Simulation summary

According to r²SCAN+rVV10, a (0001) slab of Al0.67Sc0.33N in the wurtzite structure between the MoO2 faces of shorted SrMoO3(001) electrodes (8 cation planes thick, ordered alloy with zigzag chains of the rarer cation, cubic perovskite SrMoO3 strained to fit the film, single domain, polarity named as it started, at the interface that the polarization points away from) (remark: not checked against measurements; the film didn't stay uniform, so its phase and any polarization are only the starting ones; an electrode reconstructed; an interface reacted) has a N_contacts/A for Sc(film)–O(electrode) of 4.8 per nm², a d_min(Sc_film–O_electrode) of 2.05 Å, a mean interfacial bond length between film Sc and electrode O of 2.36 Å, a N_contacts/A for N(film)–Sr(electrode) of 2.4 per nm², a d_min(N_film–Sr_electrode) of 2.86 Å and a mean interfacial bond length between film N and electrode Sr of 2.91 Å.
According to HSE06 (relaxed in HSE06), one added water molecule (whole or as two hydroxyls) in amorphous InGaZnO4 (cooled at 3 K/ps) (at a site beside a void where it rests at charge 0 as two hydroxyls, with O bonded to Ga at 1.90 Å, In at 2.29 Å, and O bonded to Ga at 1.99 Å, Ga at 2.05 Å, Zn at 2.21 Å, Fermi level at the conduction band minimum, against water vapour) (remark: a learned potential made the glass; not checked against measurements, and a related check on crystals missed; without dispersion; one site in one model) has a formation energy of the defect in the 0 charge state of -0.85 eV.
At the harmonic transition-state theory on r²SCAN+rVV10//rev-vdW-DF2 level, the elementary step MoO2(NH2)* → MoO(NH)(OH)* on β-Mo2N(001) with Mo/N termination (remark: the same calculation in rev-vdW-DF2 missed its lab check on barriers) shows a lg(k_fwd/s⁻¹) at 200 °C of -2.4, a lg(k_fwd/s⁻¹) at 300 °C of 0.3, a lg(k_fwd/s⁻¹) at 400 °C of 2.2 and a base-10 logarithm of the reverse reaction rate constant in s⁻¹ at 300 °C of 5.7.
According to LDA, zinc blende AlN with Mg on 33.3% of the cation sites and V on 16.7% of the cation sites (stress-free, one quasi-random Al24Mg16V8N48 cell) (remark: not checked against measurements) has an energy relative to the wurtzite-type (B4) structure of 43.9 meV per formula unit.
According to HSE06-D3(BJ)//r²SCAN+rVV10, the reaction [C2H3O2]* + HfCl4 → Cl* + [C2H3O2]HfCl3 at a full inhibitor layer of acetic acid (bound by AcOH + OH* → C2H3O2* + H2O; 3.4 per nm²), less one molecule per cell, on amorphous WO3 with 4.1 OH/nm² (model of the native oxide on W) (1.46 nm² supercell) (remark: not checked against measurements; in the adsorbed product the ligand only bridges to the surface; one patch of a glass that a learned potential made) has an energy of the adsorbed products relative to the separated reactants of -0.39 eV.
At the transition-state theory on RPBE with PBEsol's prefactor level, a single Ru adatom on Ti-substituted Ta(110) (Ti in 1/4 of the top layer) (remark: not checked against measurements; the added element's arrangement is assumed) shows a single-path hopping rate in the most favorable direction at 25 °C of 4.2 s⁻¹, a single-path hopping rate in the most favorable direction at 100 °C of 910 s⁻¹, a single-path hopping rate in the most favorable direction at 250 °C of 420000 s⁻¹ and a single-path hopping rate in the most favorable direction at 400 °C of 1.3e+07 s⁻¹.
At the DD-r²SCAN level, the point defect N_O in m-HfO2 (on O bonded to 3 Hf at 2.08 Å on average, magnetization 0 μB per cell at charge +5 and 1 μB per cell at charge +4) (remark: it has rearranged away from the named sites; an unsure charge correction) shows a generalized coordinate change ΔQ, charge states +5/+4 of 2.80 amu^½ Å and a max. atomic displacement, +5/+4 of 0.24 Å.
According to rev-vdW-DF2, the Zn_Rh substitutional defect 3.3 Å beneath the Si-terminated MnP-type RhSi(011) surface (indexed with b < a < c) has a height of Zn relative to the top atomic plane of the clean surface of -3.18 Å, an off-center displacement of Zn of 0.15 Å, a d_min(Zn–Si) of 2.50 Å, a d_min(Zn–Rh) of 2.74 Å, a Bader net atomic charge Q(Zn) of 0.29 e and a largest host-lattice atomic displacement u_max of 0.25 Å.